{"compound": "Cu2AlGaS4", "space_group": "P-3m1", "method": "r2SCAN", "calculated min. direct gap [eV]": 1.314}
{"compound": "GeSi3O8", "space_group": "C2", "method": "HSE06", "calculated min. direct gap [eV]": 6.542}